First-principles data

zinc-blende Si0.5Ge0.5 [F-43m, #216], defect pair of phosphorus incorporated on the germanium sublattice and the fluorine interstitial, an ordered alloy, charge 0, C3v symmetry, local vibrational mode: the 2nd highest of 5, 2-fold degenerate | r2SCAN meta-GGA | ω_harm 434 cm⁻¹ | ω_harm (64-site cell, 1 k-point) 438 cm⁻¹
rhombohedral Sb2Te3 [R-3m, #166], lead incorporated on the antimony sublattice | DD-RSH-CAM + a hydrogenic model with r²SCAN's band mass (remark: an unsure finite-size correction; spin-orbit coupling matters here, and is left out; this method missed its lab check) | ε(0/1-) − Ev 0.00 eV | Ec − ε(0/1-) 0.28 eV
amorphous In-Ga oxide (In:Ga = 2:1), Ga atom (with a share of the trapped electrons; neighbours O at 1.90, 1.96, 2.02 and 2.07 Å; nearest metal In at 2.71 Å; 4.5 Å from the defect) at interstitial H (charge -1; as a hydroxyl; nearest metals Ga at 2.3 Å, Ga at 2.4 Å, In at 2.6 Å, In at 2.8 Å and Ga at 3.0 Å) | HSE06 on r²SCAN geometries (remark: such values missed their lab check; a learned potential made the glass; it may ionize in a larger cell; metals trap two of the electrons, and in HSE06 such forms are almost never as stable as charge +1; includes a lasting rearrangement of the glass) | ⁷¹Ga quadrupole coupling constant (C_Q) 6.0 MHz | quadrupole asymmetry parameter η 0.16
solution equilibrium [TiO(OH)4]^2- + C4H6O5 <=> [Ti(C4H3O5)(OH)3]^2- + 2 H2O with water as the solvent, ligand, in any protonation state: L-malate | DLPNO-CCSD(T)/CBS//B3LYP-D4 plus ωB97M-V/SMD solvation with no outer waters (remark: not checked against measurements, and ωB97M-V/SMD's mean absolute error on binding constants is 9.3 log units) | decimal logarithm of the equilibrium constant K at 25 °C 22.1
(0001) surface of fluorinated α-Al2O3, 15.3 F atoms/nm², ligand transfer F* + SiFCl3 → Cl* + SiF2Cl2, which hands Cl to a top Al atom (originally bonded to 3 O and 3 F), 1.37 nm² supercell | r²SCAN+rVV10 (remark: not checked against measurements; a surface atom is also pulled from its site; the product has a lower form) | ΔE_rxn (separated reactants → separated products) 2.74 eV | energy of the desorbed gaseous product relative to its adsorbed state 0.90 eV
amorphous Ga-Zn oxide (Ga:Zn = 5:1), hydroxyl's O at interstitial H (charge +1) | LAK on r²SCAN geometries (remark: such values missed their lab check; a learned potential made the glass; some sites include a lasting rearrangement of the glass) | mean magnitude of the ¹⁷O quadrupolar coupling constant C_Q over 33 sites 6.43 MHz | minimum absolute nuclear quadrupole coupling constant C_Q of oxygen-17 among 33 sites 3.81 MHz | largest absolute ¹⁷O quadrupole coupling constant C_Q among 33 sites 8.06 MHz | 1σ spread in the magnitude of C_Q(¹⁷O) across 33 sites 1.00 MHz | site-averaged ¹⁷O quadrupolar coupling magnitude abs(C_Q) over 24 sites bonded to 2 Ga 6.53 MHz | unsigned ¹⁷O QCC (C_Q), avg. of the 3 O(2 Ga, 1 Zn) sites 6.76 MHz
rhombohedral Bi2Se3, sulfur incorporated on the selenium sublattice, at the 3a Wyckoff position with 6 Bi nearest neighbours, average distance 3.07 Å | HSE06 hybrid DFT (remark: this method missed its lab check) | only thermodynamically stable charge state 0.00 e
Ca-doped antipolar orthorhombic Pbca ZrO2 with 6.25% Ca on the cation sites and 3.12% charge-compensating O vacancies on the O sites, epitaxially strained to the (001) plane of the polar phase at 0% biaxial strain, in its own lowest-energy orientation, single Zr30Ca2O62 SQS | DFT (PBEsol) (remark: not checked against measurements; the polar phase is strongly distorted) | energy relative to the polar orthorhombic Pca2_1 film -4.6 meV per formula unit
Hf diffusion along the coincidence interface of Ir(111) with Ti-terminated TiN(111), matched at 16:13 surface cells, rotated by 13.9°, TiN strained by 0.8% and 0.8% | RPBE (remark: the same calculation in r2SCAN missed its lab check; an idealized interface; metastable, as the host can rebuild around the defect) | energy of the Hf–vacancy pair on the Ir lattice sites above the Hf ground-state configuration there 0.87 eV
hydroxylated wurtzite ZnO(10-10), with 3.0 terminal OH, 3.0 bridging OH and 3.0 H2O per nm², Si atom (in C3H9Si; bonded to 3 C, and to O of the surface) of the adsorbed product of the step O-H* + SiMe3(NMe2) → O-SiMe3* + HNMe2, coverage 0.75 per nm² | r²SCAN ΔSCF on r²SCAN+rVV10 geometries (remark: its lab check passed, but had no case like this; the product may have lower forms) | EB(Si 2p3/2) (adsorbate-free surface E_vac = 0, calibrated to one experimental line) 105.04 eV
amorphous oxide with a metal composition of In:Ga:Zn = 1:3:6, O atom (bonded to 1 Ga and 2 Zn at 1.83 to 1.93 Å), undefected host, quenched structure no. 7 | r²SCAN with semicore states (remark: such values missed their lab check; a learned potential made the glass) | C_Q(¹⁷O) 4.00 MHz
conversion of adsorbed CpRh(cod) into adsorbed CpRh(cyclo[CCH2CH2CHCHCH2CH2CH]) plus adsorbed H on rhodium (211), cod: 1,5-cyclooctadiene | rev-vdW-DF2 (remark: this method missed its lab check; an adsorbate's ring lies on the surface, and has nearly left its metal) | forward activation barrier from the adsorbed reactant 0.34 eV
ordered Mg0.25Zn0.75Se [P-43m, #215], rhodium incorporated on the zinc sublattice, alloy with ordered site occupancies | DD-RSH-CAM | Rh–Se nearest-neighbour bond length for charge +2 2.36 Å | off-center distance of the Rh dopant, charge state +2 0.04 Å | Rh–Se nearest-neighbour bond length for charge +1 2.42 Å | off-center distance of the Rh dopant, charge state +1 0.01 Å | Rh–Se nearest-neighbour bond length for charge 0 2.51 Å | off-center distance of the Rh dopant, charge state 0 0.00 Å
amorphous In-Ga-Zn oxide (In:Ga:Zn = 4:2:3), Zn atom (bonded to 4 O; 3.64 Å from the defect) at an O vacancy (charge 0; the missing O was bonded to 1 In, 1 Ga and 1 Zn; nearest metals Ga at 1.7 Å, Zn at 1.9 Å, In at 2.4 Å, Zn at 3.0 Å and Zn at 3.5 Å) | HSE06 on r²SCAN geometries (remark: such values missed their lab check; a learned potential made the glass) | QCC C_Q for Zn-67 27.0 MHz
c-In2O3, cadmium incorporated on the indium sublattice, In sublattice position coordinated by 6 O atoms, mean separation 2.19 Å, total spin magnetization 1 μB (charge state 0), 0 μB (charge state -1) | HSE06 hybrid DFT (remark: the host also self-traps holes; such energies were too low in their lab check) | Eem for hole capture at q = -1 (vertical, if radiative) 0.33 eV | vertical absorption energy for exciting a valence band electron to the defect at charge 0 1.51 eV
Zn2SnO4 [P4122], B on Sn's site | HSE06 hybrid DFT (remark: not checked against measurements) | lowest thermodynamically stable charge state -1 e
sixfold-coordinated site on the α-AlF3 (01-12) surface, ligand transfer F* + Zn(CH3)2 → CH3* + ZnF(CH3), which hands CH3 to a top Al atom (originally bonded to 6 F), 1.92 nm² supercell | rev-vdW-DF2//r²SCAN+rVV10 (remark: r2SCAN+rVV10 missed its lab check on barriers; a higher saddle may lie on the way; a lower path may exist; a more strongly bound state lies off this path; the barrier may be largely the molecule's release from another site; the saddle may be that of another motion) | overall barrier including desorption (largest rise from any state to a later one) 1.91 eV
Lu7Pd2Te2 (lutetium palladium telluride) [Imm2, #44], geometry optimized at the r²SCAN level, axis convention a < c < b | r2SCAN meta-GGA | specific Sharvin conductance, (001) plane 0.134 ×10¹⁵ S/m² | specific Sharvin conductance, (100) plane 0.458 ×10¹⁵ S/m² | specific Sharvin conductance, (010) plane 0.107 ×10¹⁵ S/m² | specific Sharvin conductance, (110) plane 0.444 ×10¹⁵ S/m² | specific Sharvin conductance, (101) plane 0.426 ×10¹⁵ S/m² | specific Sharvin conductance, (011) plane 0.131 ×10¹⁵ S/m²
interstitial Ir in amorphous GeSe, EF = Eg/2 above the VBM | r²SCAN+rVV10 on r²SCAN geometries (remark: not checked against measurements; a learned potential made the glass) | q of the most stable charge state 1 e
TS(IrCl(CO)3 + Si2Cl6 → Ir(SiCl3)(CO)3 + SiCl4, gas-phase silylation), step 2 of 2 along the singlet reaction coordinate | ωB97X-D3(BJ) | abs(ν_imag) 129 cm⁻¹ | iridium–silicon interatomic distance for the additional bond joining the reactants 2.92 Å | order of the additional iridium-silicon bond between the two reacting species from Mayer analysis 0.21 | d(C–Si) of the shorter extra bond linking the two reactants 2.83 Å | Mayer bond order of the shorter additional C-Si bond between the two reactants 0.14 | length of the longer additional bond between the reactants (C-Si) 2.97 Å
amorphous indium zinc oxide with an atomic In:Zn ratio of 1:1, Zn atom (bonded to 6 O; 3.80 Å from the defect) at an O vacancy holding one H (charge +1; as H on metal; the missing O was bonded to 1 In and 3 Zn; nearest metals Zn at 2.0 Å, In at 2.2 Å, Zn at 2.3 Å, In at 3.0 Å and Zn at 3.1 Å) | HSE06 on r²SCAN geometries (remark: such values missed their lab check; a learned potential made the glass; includes a lasting rearrangement of the glass) | QCC C_Q for Zn-67 8.9 MHz
surface obtained by adding 18.2 N atoms per nm² to bare Cu(111), recoil ejection of N from the surface, 0.66 nm² slab at 0 K, outermost N launched along the outward normal, 4 bonds to substrate Cu | r²SCAN molecular dynamics (remark: this method missed its lab check on differences between elements' cohesive energies; may be off, as the trajectory didn't conserve energy well; from the kinematics of one elastic head-on hit from behind, so not a sputtering threshold) | lowest helium ion kinetic energy that can impart the threshold recoil 8.95 eV | lowest neon ion kinetic energy that can impart the threshold recoil 6.39 eV | lowest argon ion kinetic energy that can impart the threshold recoil 8.05 eV | lowest krypton ion kinetic energy that can impart the threshold recoil 12.6 eV | lowest xenon ion kinetic energy that can impart the threshold recoil 17.8 eV | incident e⁻ energy at the onset of ejection by direct momentum transfer 38.1 keV
gaseous Mo(C6H6)(CO)2, name: (benzene)dicarbonylmolybdenum | binary-encounter-Bethe (BEB) theory on G0W0 levels//ωB97X-D3(BJ) (remark: not checked against measurements) | total electron ionization cross section at 8 eV 0.666 Å² | total electron ionization cross section at 10 eV 2.11 Å² | total electron ionization cross section at 12 eV 3.63 Å² | total electron ionization cross section at 15 eV 6.34 Å² | total electron ionization cross section at 20 eV 11.9 Å² | total electron ionization cross section at 30 eV 19.9 Å²
amorphous indium zinc oxide with an atomic In:Zn ratio of 1:5, O atom (bonded to 1 In and 3 Zn; 3.38 Å from the defect) at interstitial H (charge +1; as a hydroxyl; nearest metals Zn at 2.4 Å, Zn at 2.4 Å, Zn at 2.5 Å, In at 2.7 Å and Zn at 2.7 Å) | HSE06 on r²SCAN geometries (remark: such values missed their lab check; a learned potential made the glass) | C_Q(¹⁷O) -2.89 MHz